Simulation summary

MoCl5 adsorbed on a full inhibitor layer of butanethiol (bound by BuSH → C4H9S* + ½ H2; 5.9 per nm²), less one molecule per cell, on clean Mo(110) surface (slab cell with a surface area of 1.54 nm²) was studied in rev-vdW-DF2//r2SCAN+rVV10 (remark: not checked against measurements; it binds more strongly between the inhibitors; the adsorbed precursor is ionized, so this holds only at about one per cell), where its molecular ΔE_ads (negative for binding) equals -1.70 eV.
Within r2SCAN+rVV10, H2 adsorbed on a full inhibitor layer of HCOOH (bound by HCOOH + NH2* → CHO2* + NH3; 4.3 per nm²) on a-Si3N4 with an areal density of 4.3 per nm² for NH2 and 4.3 per nm² for NH (slab cell with a surface area of 1.16 nm²) (remark: this method missed its lab check on layers' densities and losses; one patch of a glass that a learned potential made; the slab has a lower form) is found to have a molecular ΔE_ads (negative for binding) of -0.10 eV.
Within optB88-vdW//r2SCAN+rVV10, tricarbonyl(1,3-cyclohexadiene)ruthenium adsorbed on a full inhibitor layer of 3-hexyne (bound by hexyne → C6H9* + ½ H2; 3.2 per nm²), less one molecule per cell, on bare Ru(0001) (1.57 nm² cell) (remark: not checked against measurements; it binds more strongly between the inhibitors) is found to have a molecular ΔE_ads (negative for binding) of -0.71 eV.
Tetrakis(dimethylamido)hafnium adsorbed on a full inhibitor layer of acetylacetone (enol) (bound by Hacac + OH* → C5H7O2* + H2O; 3.6 per nm²) on amorphous Al2O3 with 7.2 OH/nm² (slab cell with a surface area of 1.11 nm²) was studied in optB88-vdW//r2SCAN+rVV10 (remark: not checked against measurements; includes a rearrangement of the surface; one patch of a glass that a learned potential made; the slab has a lower form), where its molecular ΔE_ads (negative for binding) equals -0.94 eV.
Bis(ethylbenzene)molybdenum adsorbed on AlN(0001) slab in which three of every four top aluminum atoms carry NH2 and the fourth carries NH3 (slab cell with a surface area of 1.00 nm²) was studied in r2SCAN+rVV10 (remark: not checked against measurements; a structure isn't fully relaxed; the polar slab has an unscreened field), where its molecular ΔE_ads (negative for binding) equals -0.91 eV.
Within HSE06-D3(BJ)//r2SCAN+rVV10, aniline adsorbed on Si(100)-(2×1), with one NH2 and one H on each dimer, and every NH2 on the same side of the row (1.18 nm² cell) (remark: not checked against measurements) is found to have a molecular ΔE_ads (negative for binding) of -0.73 eV.
Within rev-vdW-DF2//r2SCAN+rVV10, bis(ethylbenzene)molybdenum adsorbed on a full inhibitor layer of trimethoxy(propyl)silane (bound by Si(nPr)(OMe)3 + H* → SiC5H13O2* + CH4O; 2.8 per nm²), less one molecule per cell, on amorphous SiO2 with 4.1 OH/nm² (slab cell with a surface area of 1.45 nm²) (remark: not checked against measurements; one patch of a glass that a learned potential made; the slab has a lower form) is found to have a molecular ΔE_ads (negative for binding) of -0.82 eV.
Within rev-vdW-DF2//r2SCAN+rVV10, (dimethylamino)trimethylsilane adsorbed on bare Ir(111) (1.02 nm² cell) (remark: this method missed its lab check on desorption) is found to have a molecular ΔE_ads (negative for binding) of -1.08 eV.
Within optB88-vdW//r2SCAN+rVV10, HfCl4 adsorbed on a full inhibitor layer of methanesulfonic acid (bound by MeSO3H → CH3SO3* + ½ H2; 5.4 per nm²) on clean Cu(111) surface (slab cell with a surface area of 1.48 nm²) (remark: not checked against measurements; the reference layer relaxed to a lower form) is found to have a molecular ΔE_ads (negative for binding) of -1.12 eV.
Within rev-vdW-DF2//r2SCAN+rVV10, (cyclopentadienyl)tris(dimethylamido)hafnium adsorbed on a full inhibitor layer of hexafluoroacetylacetone (enol) (bound by Hhfac + OH* → C5HO2F6* + H2O; 2.5 per nm²), less one molecule per cell, on amorphous HfO2 with 6.7 OH per nm² (1.19 nm² cell) (remark: not checked against measurements; one patch of a glass that a learned potential made; the reference layer relaxed to a lower form) is found to have a molecular ΔE_ads (negative for binding) of -0.82 eV.
MoCl5 adsorbed on a full inhibitor layer of bis(dimethylamino)dimethylsilane (bound by SiMe2(NMe2)2 + 2 H* → SiC4H13N* + C2H7N; 2.0 per nm²), less one molecule per cell, on amorphous WO3 with 4.1 × 10¹⁴ OH/cm² (model of W native oxide) (slab cell with a surface area of 1.46 nm²) was studied in HSE06-D3(BJ)//r2SCAN+rVV10 (remark: not checked against measurements; one patch of a glass that a learned potential made), where its molecular ΔE_ads (negative for binding) equals -1.86 eV.
Within ωB97M-V//r2SCAN+rVV10, HfCl4 adsorbed on a full inhibitor layer of bis(dimethylamino)dimethylsilane (bound by SiMe2(NMe2)2 + H* → SiC4H12N* + C2H7N; 3.1 per nm²) on amorphous Ta2O5 with 4.7 OH per nm² (1.27 nm² cell) (remark: not checked against measurements; one patch of a glass that a learned potential made; the slab has a lower form) is found to have a molecular ΔE_ads (negative for binding) of -0.49 eV.
MoCl5 adsorbed on a full inhibitor layer of butanethiol (bound by BuSH → C4H9* + S* + ½ H2; 2.7 per nm²), less one molecule per cell, on clean W(110) surface (slab cell with a surface area of 1.48 nm²) was studied in rev-vdW-DF2//r2SCAN+rVV10 (remark: not checked against measurements), where its molecular ΔE_ads (negative for binding) equals -5.20 eV.
Bis(ethylcyclopentadienyl)ruthenium adsorbed on a full inhibitor layer of acetylacetone (enol) (bound by Hacac + OH* → C5H7O2* + H2O; 2.8 per nm²), less one molecule per cell, on OH-covered Cu2O(100) (5.6 bridging OH per nm²), a model for native Cu oxide (slab cell with a surface area of 1.43 nm²) was studied in r2SCAN+rVV10 (remark: not checked against measurements), where its molecular ΔE_ads (negative for binding) equals -0.93 eV.
MoF6 adsorbed on amorphous TiO2 with 4.1 OH/nm² (slab cell with a surface area of 1.46 nm²) was studied in HSE06-D3(BJ)//r2SCAN+rVV10 (remark: not checked against measurements; one patch of a glass that a learned potential made), where its molecular ΔE_ads (negative for binding) equals -0.86 eV.
Within ωB97M-V//r2SCAN+rVV10, Mo(CO)6 adsorbed on fully H-covered 4H-SiC(0001) with one adatom on each top Si site (slab cell with a surface area of 0.98 nm²) (remark: not checked against measurements; on the hexagonally stacked one of this polytype's two terraces) is found to have a molecular ΔE_ads (negative for binding) of -0.36 eV.